Calculated properties

DFT-PBEsol gives a (110) slab of DyH2 [Fm-3m, No. 225] (3.7 Å thick film) a film thickness t from the outermost nuclear positions of 2.046 angstrom and a shortest interatomic distance d_min of 2.175 angstrom.